Relaxed structures from a DFT study of C on Si's site near the interface of SiO2 on the polar faces of 4H-SiC (model 3)

They can include metastable forms and reference structures, such as a clean host or a free molecule. Learned potentials proposed many of the starting structures, and made any amorphous part.

A periodic cell (C183H16O124Si237), relaxed in HSE06:
560
Lattice="10.6704 11.089 0 -11.524 11.089 0 -0.2774 0.1456 26.3739" pbc="T T T"
C 4.13 4.5 0.631
C 6.721 14.875 0.647
C 3.695 15.581 0.613
C 2.856 18.57 0.575
C -0.954 3.02 0.735
C 3.3 7.495 0.651
C -5.58 9.644 0.678
C 5.527 9.661 0.707
C -3.485 11.88 0.678
C 7.62 11.892 0.676
C -6.489 12.617 0.709
C 4.608 12.623 0.71
C -1.391 14.107 0.745
C -4.386 14.857 0.691
C 1.967 2.186 0.756
C 1.17 5.229 0.758
C -1.791 5.976 0.781
C -4.779 6.714 0.764
C 6.323 6.72 0.785
C 0.35 8.18 0.803
C -2.572 8.978 0.811
C 8.522 8.987 0.826
C -8.677 10.412 0.834
C 2.419 10.42 0.844
C -11.476 11.146 0.754
C -0.384 11.149 0.757
C 1.534 13.277 0.763
C 0.729 16.311 0.757
C -2.224 17.062 0.809
C -0.088 19.262 0.801
Si -7.803 13.843 1.25
Si -1.313 1.272 1.283
Si 0.738 3.504 1.345
Si -2.24 4.251 1.314
Si 2.878 5.745 1.295
Si -3.062 7.207 1.348
Si -6.082 7.942 1.3
Si 5.033 7.956 1.338
Si -6.903 10.885 1.283
Si 4.195 10.894 1.298
Si -1.748 12.357 1.286
Si -4.782 13.118 1.318
Si 6.319 13.133 1.3
Si 3.289 13.842 1.252
Si -2.673 15.337 1.335
Si -5.668 16.078 1.321
Si 5.426 16.075 1.298
Si 2.442 16.83 1.267
Si -0.095 6.463 1.369
Si 2.039 8.67 1.398
Si -0.859 9.45 1.412
Si -3.912 10.182 1.365
Si 7.191 10.197 1.38
Si 0.302 14.59 1.354
Si -0.528 17.548 1.382
Si -3.486 18.302 1.367
Si 1.611 19.746 1.369
Si -1.286 20.539 1.417
Si -9.89 11.635 1.627
Si 1.202 11.638 1.633
C 0.751 3.5 3.235
C -2.242 4.239 3.208
C 2.889 5.733 3.197
C -3.08 7.217 3.23
C -6.089 7.941 3.195
C 5.019 7.949 3.224
C -3.928 10.162 3.237
C -6.926 10.887 3.198
C 4.17 10.892 3.21
C -1.793 12.367 3.208
C 9.308 12.367 3.203
C -4.794 13.112 3.205
C 6.303 13.117 3.193
C -7.799 13.851 3.173
C 3.295 13.851 3.175
C 0.32 14.589 3.243
C -2.669 15.329 3.227
C -5.661 16.073 3.207
C 5.432 16.068 3.189
C 2.458 16.82 3.18
C -3.504 18.31 3.248
C -0.096 6.462 3.252
C 2.043 8.672 3.277
C -0.918 9.429 3.288
C 7.174 10.169 3.251
C -0.523 17.55 3.263
C 1.616 19.754 3.258
C -1.343 20.517 3.292
C -9.906 11.632 3.416
C 1.188 11.635 3.423
Si 2.461 4.002 3.835
Si -3.522 5.475 3.831
Si 4.588 6.22 3.845
Si -4.376 8.432 3.843
Si -5.222 11.386 3.846
Si 5.877 11.392 3.85
Si -3.084 13.6 3.842
Si 8.014 13.6 3.832
Si -6.085 14.347 3.825
Si 5.01 14.345 3.819
Si 2.031 15.092 3.835
Si -3.945 16.568 3.848
Si 4.156 17.304 3.828
Si 0.314 1.794 3.907
Si -0.532 4.738 3.856
Si 1.611 6.947 3.876
Si -1.372 7.699 3.877
Si 6.73 8.439 3.865
Si -7.354 9.168 3.859
Si 3.746 9.174 3.875
Si -2.218 10.654 3.874
Si 8.884 10.656 3.88
Si -8.177 12.137 3.888
Si 2.917 12.138 3.896
Si -0.116 12.883 3.916
Si -0.959 15.827 3.871
Si 1.185 18.034 3.875
Si -1.795 18.788 3.89
Si 0.345 20.974 3.947
Si 0.767 9.889 3.954
C 2.46 4 5.734
C -0.531 4.739 5.747
C -3.526 5.473 5.725
C 4.587 6.218 5.736
C -4.384 8.428 5.734
C -5.227 11.383 5.739
C 5.87 11.381 5.745
C -3.089 13.601 5.739
C 8.005 13.597 5.729
C -6.083 14.346 5.722
C 5.011 14.341 5.718
C 2.032 15.088 5.738
C -3.947 16.566 5.742
C 4.155 17.304 5.724
C 0.317 1.785 5.784
C 1.607 6.952 5.764
C -1.384 7.696 5.764
C 6.721 8.43 5.755
C -7.363 9.172 5.753
C 3.737 9.173 5.766
C 0.756 9.901 5.824
C -2.234 10.648 5.764
C 8.867 10.646 5.77
C -8.197 12.133 5.771
C 2.899 12.132 5.781
C -0.109 12.875 5.795
C -0.954 15.828 5.764
C 1.182 18.04 5.767
C -1.806 18.785 5.779
C 0.332 20.988 5.819
Si -2.24 4.239 6.345
Si -4.802 13.111 6.348
Si 6.292 13.107 6.349
Si 5.433 16.07 6.342
Si 0.753 3.512 6.377
Si 2.885 5.722 6.373
Si -0.102 6.465 6.379
Si -3.098 7.2 6.355
Si -6.09 7.934 6.365
Si 5.012 7.936 6.38
Si 2.037 8.669 6.412
Si -0.961 9.414 6.41
Si -3.947 10.147 6.366
Si 7.154 10.15 6.379
Si -6.93 10.891 6.379
Si 4.167 10.892 6.393
Si -9.916 11.64 6.403
Si 1.181 11.639 6.414
Si -1.815 12.372 6.386
Si 9.283 12.372 6.382
Si -7.784 13.862 6.366
Si 3.311 13.86 6.373
Si 0.328 14.601 6.392
Si -2.663 15.331 6.363
Si -5.659 16.073 6.353
Si 2.457 16.809 6.377
Si -0.524 17.554 6.395
Si -3.518 18.29 6.377
Si 1.611 19.758 6.412
Si -1.382 20.504 6.419
C -2.239 4.238 8.222
C -3.1 7.201 8.233
C -4.806 13.107 8.229
C 6.283 13.097 8.232
C -7.794 13.859 8.244
C -2.659 15.334 8.245
C -5.666 16.074 8.236
C 5.422 16.068 8.226
C 0.753 3.509 8.26
C 2.877 5.725 8.259
C -0.103 6.474 8.264
C -6.101 7.93 8.253
C 5.003 7.931 8.267
C 2.027 8.67 8.297
C -0.963 9.417 8.297
C -3.951 10.137 8.252
C 7.15 10.138 8.267
C -6.944 10.886 8.258
C 4.151 10.883 8.277
C -9.927 11.639 8.294
C 1.173 11.634 8.31
C -1.814 12.366 8.26
C 9.282 12.364 8.256
C 3.297 13.854 8.254
C 0.328 14.597 8.281
C 2.447 16.81 8.267
C -0.523 17.562 8.285
C -3.516 18.29 8.26
C 1.6 19.763 8.302
C -1.385 20.508 8.309
Si -4.377 14.842 8.839
Si 6.713 14.833 8.821
Si 2.034 2.279 8.905
Si -0.96 2.998 8.861
Si 4.147 4.489 8.88
Si 1.171 5.236 8.888
Si -1.818 5.972 8.85
Si -4.805 6.706 8.853
Si 6.301 6.71 8.874
Si 3.296 7.438 8.923
Si 0.32 8.195 8.934
Si -2.666 8.91 8.909
Si -5.663 9.652 8.878
Si 5.438 9.653 8.894
Si -8.649 10.402 8.92
Si 2.445 10.387 8.936
Si -0.545 11.142 8.932
Si 10.555 11.147 8.935
Si -3.522 11.867 8.857
Si 7.577 11.868 8.869
Si -6.523 12.618 8.857
Si 4.565 12.616 8.877
Si 1.605 13.363 8.928
Si -1.386 14.088 8.879
Si 3.713 15.571 8.886
Si 0.745 16.323 8.917
Si -2.231 17.066 8.886
Si 2.868 18.525 8.923
Si -3.086 20.002 8.927
Si -0.104 19.284 8.952
C -0.961 2.987 10.737
C -1.816 5.97 10.72
C -4.807 6.706 10.726
C -3.531 11.852 10.727
C 7.572 11.856 10.744
C -6.531 12.611 10.73
C -4.378 14.846 10.705
C 6.707 14.828 10.678
C 4.133 4.491 10.767
C 1.158 5.242 10.771
C 3.283 7.433 10.833
C 0.317 8.207 10.847
C -2.661 8.896 10.819
C -5.671 9.643 10.761
C 5.431 9.644 10.779
C -8.659 10.412 10.819
C 2.432 10.375 10.844
C -0.557 11.148 10.84
C 10.546 11.156 10.849
C 4.546 12.607 10.761
C -9.486 13.376 10.804
C 1.602 13.363 10.837
C -1.39 14.076 10.757
C 3.696 15.567 10.777
C 0.733 16.324 10.815
C -2.217 17.07 10.769
C -5.219 17.804 10.752
C 2.85 18.521 10.834
C -3.077 19.992 10.84
C -0.102 19.299 10.872
Si -2.246 4.235 11.269
Si -4.812 13.104 11.271
Si 6.276 13.099 11.279
Si -2.657 15.334 11.312
Si -5.671 16.08 11.315
Si 5.425 16.064 11.287
Si 0.73 3.518 11.373
Si 2.847 5.707 11.447
Si -0.127 6.47 11.389
Si -3.102 7.147 11.405
Si -6.094 7.914 11.38
Si 5.006 7.915 11.398
Si -3.959 10.132 11.373
Si 7.144 10.135 11.39
Si -6.936 10.889 11.387
Si 4.15 10.873 11.405
Si -9.934 11.663 11.448
Si -1.872 12.376 11.427
Si 9.237 12.387 11.444
Si -7.759 13.855 11.422
Si 0.297 14.597 11.416
Si -3.512 18.246 11.438
Si -9.064 8.704 11.503
Si 2.017 8.656 11.535
Si -0.968 9.431 11.501
Si 1.16 11.632 11.451
Si 3.316 13.856 11.473
Si 2.427 16.786 11.473
Si -0.526 17.565 11.466
Si -1.384 20.529 11.522
C -2.235 4.233 13.082
C -4.816 13.084 13.079
C 6.262 13.069 13.087
C -2.633 15.347 13.135
C -5.703 16.095 13.141
C 5.403 16.067 13.098
C 0.712 3.546 13.241
C -0.153 6.475 13.249
C -3.976 10.105 13.245
C -3.112 7.095 13.321
C -6.094 7.88 13.251
C 5.003 7.879 13.275
C 7.129 10.109 13.262
C -6.918 10.886 13.273
C 4.157 10.855 13.29
C -9.94 11.717 13.341
C 1.156 11.654 13.335
C 0.264 14.602 13.297
C 2.823 5.685 13.384
C -9.037 8.744 13.447
C -1.931 12.387 13.354
C 9.187 12.41 13.396
C -7.71 13.855 13.352
C 2.416 16.765 13.431
C -0.503 17.581 13.384
C -3.51 18.197 13.36
C -0.97 9.451 13.456
C 3.348 13.858 13.454
C -1.379 20.561 13.485
C 2.022 8.633 13.555
Si -0.629 4.762 13.786
Si -3.585 5.255 13.845
Si -4.381 8.346 13.816
Si 6.724 8.349 13.836
Si -5.209 11.422 13.765
Si 5.87 11.407 13.768
Si -0.206 12.876 13.847
Si 7.827 13.742 13.848
Si 4.187 17.223 13.842
Si 0.236 1.869 13.892
Si 2.443 3.921 13.903
Si 4.567 6.15 13.87
Si -1.429 7.668 13.946
Si -8.171 12.13 13.901
Si 2.908 12.095 13.928
Si -3.258 13.744 13.851
Si -5.89 14.387 13.857
Si 5.201 14.384 13.875
Si -1.025 15.853 13.894
Si -4.008 16.358 13.878
Si 3.818 9.13 13.999
Si -7.255 9.166 13.962
Si -2.339 10.651 13.98
Si 8.767 10.668 13.999
Si 1.945 14.997 14.04
Si 1.208 18.095 14.033
Si -1.823 18.78 14.013
Si 1.475 6.844 14.076
Si -10.309 10.037 14.092
Si 0.768 9.968 14.095
C -3.952 3.734 15.076
C -4.388 14.815 15.092
O -0.919 4.894 15.407
H -1.435 7.623 15.424
O -4.394 8.239 15.44
O -5.062 11.642 15.38
O 6.004 11.629 15.382
O 4.416 17.014 15.448
O 0.139 2.173 15.5
O 2.359 3.635 15.518
O 4.616 5.975 15.509
O 6.702 8.238 15.46
O -8.107 11.976 15.528
O -0.348 12.952 15.459
O -1.318 15.93 15.528
H -1.843 18.746 15.495
O -6.868 9.135 15.59
O 4.224 9.12 15.622
O -2.642 10.649 15.614
O 8.452 10.674 15.632
O 2.963 11.898 15.551
O 1.081 6.493 15.69
O 0.961 10.235 15.74
O -10.139 10.374 15.735
O 1.614 14.712 15.673
O 1.334 18.289 15.669
H -3.931 3.734 16.16
H -4.393 14.797 16.177
Si -3.98 11.079 16.44
Si 7.102 11.1 16.439
Si 1.223 2.932 16.452
Si -5.542 8.724 16.47
Si 5.564 8.738 16.492
Si 0.579 13.729 16.522
Si 0.035 5.536 16.562
Si 1.936 11.235 16.608
Si -9.17 11.4 16.603
Si 4.286 17.113 17.043
Si 4.589 6.113 17.102
Si -1.002 15.981 17.112
Si 1.446 17.85 17.22
O 0.669 4.204 17.292
O -4.795 9.927 17.259
O 6.31 9.944 17.272
O 1.264 12.526 17.346
O -9.786 12.753 17.314
O 7.468 12.299 17.43
O -5.869 7.503 17.476
O 5.264 7.525 17.513
O -3.577 12.243 17.462
O -0.422 14.522 17.512
O 0.18 16.961 17.51
O 2.756 16.961 17.475
O 3.014 6.252 17.595
O -0.857 6.228 17.742
O 5.083 15.91 17.747
O 2.685 10.483 17.82
O -8.451 10.658 17.831
O -6.257 15.93 17.791
O -2.178 16.596 18.046
O 1.425 18.966 18.388
C 2.784 6.751 18.797
O 1.635 7.393 18.828
O -4.549 14.272 18.833
Si 7.199 12.75 18.932
Si -3.931 12.784 18.92
O 6.663 14.273 18.988
Si -5.838 15.192 19.168
Si 5.345 15.194 19.169
Si -1.279 6.467 19.3
Si 2.677 10.522 19.436
Si -8.508 10.567 19.443
O -0.964 18.741 19.437
O -2.881 6.596 19.545
Si -1.869 17.381 19.461
O 4.1 14.281 19.647
O 3.53 6.626 19.729
O -4.991 11.814 19.678
O 6.118 11.79 19.673
O 8.609 12.624 19.719
O -7.041 14.249 19.687
Si 0.536 19.308 19.71
O -0.651 7.901 19.769
O -2.554 12.785 19.775
O -7.23 9.647 19.87
O 3.93 9.603 19.896
O -9.906 9.826 19.863
O 1.295 9.794 19.916
O 2.734 12.023 20.043
O -3.304 17.829 20.023
Si 0.893 8.244 20.056
O -8.467 12.04 20.134
O -5.044 5.268 20.249
O -0.669 5.274 20.241
O -5.098 7.924 20.333
O -5.432 16.287 20.27
O -1.105 16.282 20.387
Si -4.179 6.604 20.534
O 5.928 7.862 20.616
Si -7.654 13.267 20.824
Si 3.482 13.275 20.766
Si -4.704 17.624 20.792
Si -6.236 8.924 20.931
Si 4.82 8.936 21.082
O 1.029 18.686 21.131
Si -5.218 11.684 21.287
Si 5.905 11.711 21.289
Si 8.695 12.766 21.322
Si -2.468 12.806 21.382
O 1.278 7.71 21.515
O -1.55 3.183 21.644
Si -0.676 4.531 21.689
O -5.449 10.135 21.685
O 5.635 10.186 21.747
O -6.479 12.59 21.708
O 4.658 12.651 21.685
O 2.528 14.111 21.755
O -8.52 14.172 21.832
Si -1.141 15.588 21.841
O -7.157 8.058 21.934
O 7.237 12.369 21.935
O -2.091 14.289 21.851
O 9.727 11.732 21.997
O -1.398 11.766 21.994
O -3.907 12.331 21.975
O -3.727 6.505 22.089
O 3.814 8.249 22.137
O 2.436 16.751 22.071
O 2.874 5.764 22.226
Si 2.15 18.337 22.243
O 0.773 4.212 22.299
O 0.308 15.22 22.413
O -4.37 17.375 22.359
Si 2.531 7.326 22.459
Si 1.904 15.325 22.613
Si 2.345 4.302 22.653
O -1.399 5.472 22.765
O -1.822 16.636 22.845
Si -2.792 6.022 23.307
O 8.806 9.611 23.274
O -2.319 9.662 23.273
Si -1.582 11.092 23.447
Si 9.529 11.051 23.442
Si -3.24 17.049 23.45
O 1.693 18.68 23.796
O 2.059 7.615 24.009
O -11.2 11.053 24.119
O -0.113 11.077 24.119
O -2.375 7.276 24.219
O 2.276 15.274 24.203
O 2.695 4.216 24.253
O -3.48 5.007 24.339
O -2.887 18.35 24.317
Si -2.984 8.731 24.415
Si -3.437 19.832 24.436
O -4.588 8.604 24.545
O 6.48 8.684 24.531
O -2.488 11.942 24.471
O 8.608 11.882 24.462
O -3.729 15.968 24.517
O 4.818 15.117 24.63
O -6.244 15.232 24.63
O -7.077 9.078 24.673
O -5.103 11.081 24.671
O 5.949 11.162 24.704
O -4.415 13.507 24.684
O 6.835 13.57 24.657
O 4.124 6.421 24.827
O 3.991 9.128 24.759
O 3.692 17.455 24.77
Si -7.878 7.705 25.032
Si 3.924 4.836 25.142
Si 3.489 15.876 25.117
Si 3.225 7.746 25.154
Si -5.669 9.655 25.2
Si 5.413 9.716 25.228
Si -3.924 12.082 25.2
Si 7.19 12.109 25.198
Si -4.767 14.962 25.213
Si 6.338 14.997 25.152
Si -10.687 11.489 25.575
Si 0.403 11.5 25.579
O 1.379 1.968 25.732
O 0.944 13.068 25.737
O -2.5 9.387 25.803
O 8.578 9.405 25.816
O -9.342 10.554 25.801
O 1.748 10.567 25.812
H -1.193 3.181 26.011
H 0.85 5.368 26.034
H -5.034 6.858 26.044
H -6.759 12.75 25.985
H 4.324 12.749 25.987
H -1.634 14.278 26.021
H 0.39 16.446 26.034
H -2.042 6.145 26.064
H 6.061 6.875 26.065
H 0.082 8.341 26.08
H -2.474 17.229 26.094
H -0.375 19.416 26.078
